{"compound": "Mg8In6AlCd", "space_group": "#139", "method": "vdW-DF-cx", "remark": "doubtful: it includes the strain energy of another functional's geometry", "energy relative to the composition-weighted average of Mg4In3Cd and Mg4In3Al in their P4/mmm forms [meV/atom]": 0.626}